Simulation summary

At the MACE-MPA-0 (machine-learned potential) level, In$_{5}$Sn (C2) shows a wavenumber of the lowest-lying optical phonon at the Brillouin zone centre (negative if imaginary) of 20.12 cm^-1.
At the WC level, LiTaOsSi (F-43m) shows a wavenumber of the lowest-lying optical phonon at the Brillouin zone centre (negative if imaginary) of 187.5 cm^-1.
At the HSE level, BaSrCa$_{2}$P$_{2}$O (I4mm) (-0.5% strain applied along the [001] axis) shows a wavenumber of the lowest-lying optical phonon at the Brillouin zone centre (negative if imaginary) of 82.52 cm^-1.
According to GGA-PBEsol, BaCuPF (P4/nmm) has a wavenumber of the lowest-lying optical phonon at the Brillouin zone centre (negative if imaginary) of 66.09 cm^-1.
According to GGA-PBEsol, CMgMnNi₂ (P4/mmm, #123) (remark: not the ground state) has a wavenumber of the lowest-lying optical phonon at the Brillouin zone centre (negative if imaginary) of 126.2 cm^-1.
According to GGA-PBEsol, Nb$_{2}$Mn (I4/mcm) has a wavenumber of the lowest-lying optical phonon at the Brillouin zone centre (negative if imaginary) of 28.14 cm^-1.
At the GFN1-xTB (tight binding) level, GaAl$_{4}$BAs$_{6}$ (Cm) shows a wavenumber of the lowest-lying optical phonon at the Brillouin zone centre (negative if imaginary) of 28.56 cm^-1.
According to r²SCAN, chalcopyrite zinc germanium arsenide (I-42d) (at a pressure of 2 GPa) has a wavenumber of the lowest-lying optical phonon at the Brillouin zone centre (negative if imaginary) of 72.28 cm^-1.
At the MACE-MPA-0 (machine-learned potential) level, Sr$_{2}$Fe$_{2}$OS$_{2}$Cl$_{2}$ (I4/mmm) shows a wavenumber of the lowest-lying optical phonon at the Brillouin zone centre (negative if imaginary) of -65.77 cm^-1.
According to GGA-PBEsol, LiAl$_{2}$NbO$_{6}$ (R3) has a wavenumber of the lowest-lying optical phonon at the Brillouin zone centre (negative if imaginary) of 223.7 cm^-1, an average electronic part of the relative permittivity of 4.208, a n$_{∞}$ (orientational average) of 2.051 and a signed birefringence (n$_{ε}$ − n$_{ω}$) of -0.100.
Measurements on unstrained ZnTe (F-43m) find a thermal conductivity of 18 W/(m K) (300 K, lattice part). At the GGA-PBEsol level, zinc telluride (sheared by +2.25% between the [110] and [001] axes) shows a wavenumber of the lowest-lying optical phonon at the Brillouin zone centre (negative if imaginary) of 179.9 cm^-1, an average lattice thermal conductivity at room temperature of 22.58 W/m·K and a lattice thermal conductivity (κ$_{xx}$ + κ$_{yy}$ + κ$_{zz}$)/3 at room temperature with one isotope per element of 23.86 W/m·K.
According to SevenNet-l3i5 (machine-learned potential), LaSc$_{2}$Cu (P4mm) (lattice parameters set to LaY$_{2}$Cu values) has a wavenumber of the lowest-lying optical phonon at the Brillouin zone centre (negative if imaginary) of 51.36 cm^-1.